The reaction SiMe2(NMe2)2 → C6H17N2Si* + H* (by C-H scission, with the H going to the surface's N; SiMe2(NMe2)2 = bis(dimethylamino)dimethylsilane) on bare TiN(100) (1.16 nm² cell) was studied in r²SCAN+rVV10, where its Bader charge of the reacting Ti atom at the transition state equals 1.87 e, its Bader charge of the reacting N atom at the transition state equals -1.74 e, its Bader charge of the reacting C atom at the transition state equals -1.20 e and its Bader charge of the reacting H atom at the transition state equals 0.35 e.
The reaction C4H10O3P* → C4H9* + HO3P* at a full inhibitor layer of butylphosphonic acid (bound by BuPO3H2 → PC4H10O3* + H*; 3.8 per nm²) on bare C54-TiSi2(001) (1.57 nm² cell) was studied in r²SCAN+rVV10 (remark: the slab has a lower form), where its Bader charge of the reacting Ti atom at the transition state equals 1.42 e, its Bader charge of the reacting C atom at the transition state equals -0.36 e and its Bader charge of the reacting P atom at the transition state equals 2.36 e.
Within r²SCAN+rVV10, the reaction C3H9OSi* + H2O → C3H10OSi + OH* at a full inhibitor layer of (dimethylamino)trimethylsilane (bound by SiMe3(NMe2) + H* → SiC3H9* + C2H7N; 3.4 per nm²) on a-TiO2 with an OH site density of 4.1 sites/nm² (supercell area of 1.46 nm²) (remark: one patch of a glass that a learned potential made) is found to have a Bader charge of the reacting Ti atom at the transition state of 2.32 e and a Bader charge of the reacting H atom at the transition state of 0.64 e.